Calculated properties

r2SCAN+rVV10 run on monoclinic Co2Al9 (101) on top of rhombohedral SmSI (0001) (remark: this method failed a lab check: work of separation) finished: work of separation = 0.302 J/m²
r²SCAN run on Fe5Ni (space group P-3m1) finished: volume = 11.6 Å³/atom
r2SCAN+rVV10 run on hexagonal WB2 (0001) on top of pyrite-type RuTe2 (111) finished: shortest distance across = 2.64 Å, interface dipole = 0.106 eV
r2SCAN+rVV10 run on tetragonal BaMoO4 (101) on top of β-PbF2 (111) finished: work of separation = 0.491 J/m², shortest distance across = 2.50 Å, interface dipole = -0.960 eV
r²SCAN run on PtY/a-Al2O3 gate stack (remark: a learned potential made the glass) finished: work function of the parted electrode = 2.90 eV, unrelaxed work of separation = 2.66 J/m²
derived from HSE06 and from an estimate of the branch point (r2SCAN) run on zinc-blende ZnS (space group F-43m) finished: shifted height of the branch point above the conduction-band bottom = -1.478 eV
HSE06 with spin–orbit coupling run on AlSb0.125As0.875/In0.1875Al0.75Ga0.0625As0.9375Sb0.0625 heterojunction, pseudomorphic on GaAs(001) finished: electron barrier from the first layer into the second = 0.103 eV, hole barrier from the first layer into the second = -0.0788 eV, calculated first layer's gap = 1.62 eV, calculated second layer's gap = 1.65 eV
r2SCAN+rVV10 run on monoclinic TiO (001) on top of hexagonal CuAlO2 (11-20) finished: shortest distance across = 1.85 Å, interface dipole = -0.447 eV
r2SCAN+rVV10 run on cubic ZrC (100) on top of mullite-type Bi2Al4O9 (100), lattice match 3 finished: shortest distance across = 3.01 Å, interface dipole = 0.0862 eV
r2SCAN+rVV10 run on wurtz-stannite Cu2ZnSiS4 (010) on top of tetragonal ZrO2 (101), lattice match 2 finished: work of separation = 0.772 J/m², shortest distance across = 2.00 Å, interface dipole = 0.273 eV
r2SCAN+rVV10 run on 1L-WSe2/1L-MoTeS finished: binding energy = 17.8 meV/Å², spacing = 3.43 Å, interface dipole = -0.108 eV
r2SCAN+rVV10 run on hexagonal TaS2 (0001) on top of trigonal SrGeTeO6 (0001) (remark: this method failed a lab check: work of separation) finished: work of separation = 0.397 J/m²